amorphous In-Ga-Zn oxide (In:Ga:Zn = 1:2:1), metal atom (of those within 4 Å) whose 1s level changes most at an O vacancy (charge +2) by LAK on r2SCAN geometries (remark: such values missed their lab check; a learned potential made the glass; some sites aren't minima in HSE06; some sites include a lasting rearrangement of the glass) → ⁷¹Ga nuclear quadrupole coupling constant C_Q (mean absolute value, 16 sites with Ga in that position) 29.0 MHz, magnitude of the weakest ⁷¹Ga NMR quadrupolar coupling C_Q among 16 such Ga sites 9.5 MHz, maximum magnitude of C_Q(⁷¹Ga) over 16 such Ga sites 55.1 MHz, 1σ spread in the absolute ⁷¹Ga quadrupole coupling constant C_Q across 16 sites where the atom is Ga 13.4 MHz, mean absolute ⁷¹Ga quadrupolar coupling constant C_Q for the 12 GaO_4 sites 28.6 MHz, mean absolute ⁷¹Ga quadrupolar coupling constant C_Q for the 3 GaO_5 sites 21.9 MHz